Computed values

With WC, we obtain for D022 VAl3 (+1.2% biaxial strain in the (001) plane) a density of electronic states g(E) within roughly 0.2 eV on either side of the Fermi level of 0.256 states/eV per atom and an average band velocity magnitude at E_F of 1.947 10⁵ m/s. Calculations on Co9 Mo1 Ta2 (No. 160) with DFT (r2SCAN) yield a density of electronic states g(E) within roughly 0.4 eV on either side of the Fermi level of 0.837 states/eV per atom. With PBE+D3(BJ), we obtain for demicheleite-(Br) (BiSBr) (No. 62) (+2.4% uniaxial strain along [001]) a m_e* of 0.38 m_e. With rSCAN, we obtain for LaZn5 (P6/mmm) a density of electronic states g(E) within roughly 0.2 eV on either side of the Fermi level of 0.358 states/eV per atom.